Simulation summary

## amorphous form of InGaZnO4, O atom (bonded to 3 In and 1 Zn; 2.78 Å from the defect) at an O vacancy holding one H (charge -1; as H on metal; the missing O was bonded to 3 In; nearest metals In at 1.9 Å, In at 2.0 Å, In at 2.2 Å, Zn at 3.0 Å and In at 3.1 Å)
LAK on r²SCAN geometries results
remark: such values missed their lab check; a learned potential made the glass; it may ionize in a larger cell; metals trap two of the electrons, and in HSE06 such forms are almost never as stable as charge +1; the sign means little, as η is near 1
¹⁷O NMR quadrupolar coupling parameter C_Q: 1.69 MHz